Formula  Symmetry  Method  Mean distance from the Ag site to its 8 nearest neighbours [Å]
monoclinic Au₃In₂Ag intermetallic  C2/m  GGA-PBEsol  2.995